Computed values

Task: estimate the DFT-PBEsol result for LiScAlBiO6 (space group R3) (+3% uniaxial strain along [1-100], other dimensions held).
Answer: minimum optical phonon frequency ω_min at the Γ point (imaginary modes negative) 161.6 1/cm